compound, case, functional, remark, minimum bond length from adsorbed-species silicon to surface molybdenum [angstrom], minimum bond length from adsorbed-species hydrogen to surface molybdenum [angstrom], shortest Si(adsorbate)–Si(surface) bond length [angstrom], longest Si–H bond in the adsorbed species [angstrom], longest Si–Si bond in the adsorbed species [angstrom]
"Si₃H₈ on CO-covered, Si-terminated Mo₃Si(110) (CO coverage 3.0 nm⁻²)", 1.35 nm² cell, rev-vdW-DF2, it may split as it lands, 2.66, 1.79, 2.73, 1.72, 2.38